First-principles data

With r²SCAN + T-matrix and Boltzmann transport, we obtain for Pb on Si's site in diamond cubic Si in Fd-3m (neutral, 1e20 defects/cm³) (remark: this method missed its lab check) a κph at T = 200 K of 76.4 W/mK, a κph at T = 400 K of 49.1 W/mK and a κph at T = 600 K of 36.6 W/mK.